Computed values

Compound & Symmetry & Functional & ρ [g/cm3] & Decomposition energy ΔE_d (compound minus competing phases) [meV per atom] & E_coh [eV atom⁻¹] & Electronic density of states at the Fermi level N(E_F) [per eV per atom] \\
\hline
SrTl2P2 & R-3m & r2SCAN & 6.64 & 96 & 3.02 & 0.02 \\